First-principles data

According to LAK on r2SCAN geometries, an O atom (bonded to 2 Ga and 1 Zn; 3.65 Å from the defect) at an O vacancy (charge 0; the missing O was bonded to 1 In and 2 Zn; nearest metals Zn at 1.9 Å, In at 1.9 Å, Zn at 2.3 Å, Ga at 2.8 Å and Ga at 3.0 Å) in amorphous-phase InGaZnO4 (remark: such values missed their lab check; a learned potential made the glass) has a ¹⁷O quadrupole coupling constant (C_Q) of 5.79 MHz.